Calculated properties

bromellite (BeO), platinum interstitial; DD-RSH-CAM (remark: a lower state may be missing; this method missed its lab check on levels); emission FWHM at 300 K for electron capture in charge state +1: 0.86 eV
V_Si decorated with H near the a-SiO₂/a-InGaZnO₄ interface, 1.8 Å from interface 1 on the amorphous SiO₂ side; r2SCAN meta-GGA (remark: one site in one model; shallow levels aren't counted; the passivant doesn't stay bonded at the defect; the defect moves or rebonds away from this site; includes a wider rearrangement of the stack); equilibrium trap charge state with EF at Ev of a-InGaZnO₄: 1 e; most stable charge state when EF lies at the CBM of a-InGaZnO₄: -3 e
cubic RuAl (Pm-3m), iodine interstitial, lowest-energy site, I referenced to gas-phase I2; PBEsol on rescaled r²SCAN geometries (remark: not checked against measurements; the lowest interstitial has a host atom off its site, which may take a high barrier to reach; the small cell strains the interstitial, raising its energy); dissolution energy neglecting zero-point vibrations: 7.76 eV; zero-point-corrected dissolution energy (zero-point term from r²SCAN): 7.79 eV
breaking of the Si-N bond by HF₂⁻(aq) in SiN_x modeled as the cluster Si(OH)₃-NH₂, no additional explicit waters, 1 M etchant, associative pathway; PBE0-D3(BJ)/SMD//B3LYP-D4 (remark: this method missed its lab check; with so few waters the barrier may be far off; ωB97M-V's Si-N barriers are far below those from measured etch rates); Gibbs energy of activation at 25 °C taken as the largest increase from the reactants or any preceding minimum: 60.2 kJ mol⁻¹; log10 of the per-bond transition state theory rate in s⁻¹ at 25 °C in 1 M etchant: 2.3
BaF2 (Fm-3m), cleavage on the (100) plane, fluorite-type structure, a cut that shares one atomic plane's atoms between the two sides, with F outermost on both sides; r2SCAN meta-GGA (remark: this cut was chosen for its relaxed work, and a flat one may break fewer bonds; on a k-mesh that may miss the band edges); calculated band-gap energy at an unrelaxed cleavage opening of 0.15 Å: 7.17 eV; calculated band-gap energy at an unrelaxed cleavage opening of 0.3 Å: 6.86 eV; calculated band-gap energy at an unrelaxed cleavage opening of 0.45 Å: 6.55 eV; calculated band-gap energy at an unrelaxed cleavage opening of 0.6 Å: 6.24 eV; calculated band-gap energy at an unrelaxed cleavage opening of 0.71 Å: 6.04 eV; calculated band-gap energy at an unrelaxed cleavage opening of 0.8 Å: 5.89 eV
O interstitial near the HfO₂/GaN(0001) interface, 5.4 Å into the GaN from interface 2, the N face, (000-1), of GaN against HfO2, bonded to 4 Ga at charge +2, bonded to 2 Ga + 1 N at charge 0; HSE06 hybrid DFT (remark: one site in one model); net spin magnetic moment in charge state 0: 0.00 μ_B; nearest-neighbour distance of the O atom (O–N), q = 0: 1.434 angstrom; IAO atomic charge of O for the defect in charge state 0: -0.52 e
surface reaction CF₃CO_ads → CF₂CO_ads + F_ads on single-crystal Rh(100); optB88-vdW//rev-vdW-DF2 (remark: not checked against measurements); reaction energy E_rxn, non-interacting separate adsorbates: -0.05 eV
polar orthorhombic (Pca21) Hf₀.₅Zr₀.₅O₂ with Sc on 6.25% of the cation sites and Cl on 3.12% of the anion sites, 0 GPa, one Hf₁₅Zr₁₅Sc₂O₆₂Cl₂ quasirandom supercell, spatially uniform +P to −P switching, tetragonal pathway; r²SCAN+rVV10 (remark: not checked against measurements; the tetragonal structure is distorted); activation barrier for ferroelectric switching: 86.6 meV per formula unit; end-point energy difference of the switching path (final minus initial) at fixed dopant arrangement: 21.7 meV per formula unit; spontaneous polarisation along c, taken as half the switched charge: 51.8 μC/cm2